Computed values

crystal; space group; system; functional; calculated bandgap [eV]; expt.
Fe₄SnC₂Se; P6̄m2; fixed V₄SnC₂Se cell; WC; 0.00; -
layered lithium niobite; -; uniaxial strain ∥ [112̄0]: -2.4%; GGA-PBEsol; 1.52; -
Y₂Li₂In; P4/mbm; fixed Y₂Cu₂In cell; HSE; 0.00; -
MoTaS₄; P6̄m2; fixed MoReS₄ cell; DFT-LDA; 0.00; -
OsSe2Br12; C2/m; -; r2SCAN+rVV10; 0.33; -
NbSn₂; I4/mmm; -; TM; 0.00; NbSn2 (Fddd): band gap 0 eV (a metal, no gap)
zinc-blende CdSe; F-43m; +2.4% biaxial strain in the (110) plane, other dimensions held; HSE; 1.31; unstrained CdSe (sphalerite, F-43m): band gap 1.7 eV (300 K, direct)
Hf₄ZrTi₃O₄; Cm; -1.6% equibiaxial strain in (010); PBEsol+DMFT; 0.00; -